scalar-relativistic PBE0 predicts that an isolated pair of neutral Xe and Lu atoms (lowest electronic state found, relative to the separate atoms) (remark: not checked against measurements) has an interaction energy ΔE_int at 2.6 Å of 1.236 eV, an interaction energy ΔE_int at 2.8 Å of 0.660 eV, an interaction energy ΔE_int at 3 Å of 0.357 eV, an interaction energy ΔE_int at 3.25 Å of 0.165 eV, an interaction energy ΔE_int at 3.5 Å of 0.070 eV and an interaction energy ΔE_int at 3.75 Å of 0.023 eV. scalar-relativistic ωB97M-V gives a pair of neutral Be and Sn atoms in vacuum (lowest potential curve found, separated-atom asymptote set to zero) (remark: not checked against measurements) an interaction energy ΔE_int at 1.5 Å of 6.548 eV, an interaction energy ΔE_int at 1.6 Å of 4.083 eV, an interaction energy ΔE_int at 1.8 Å of 1.069 eV, an interaction energy ΔE_int at 2 Å of -0.327 eV and an interaction energy ΔE_int at 2.2 Å of -0.845 eV.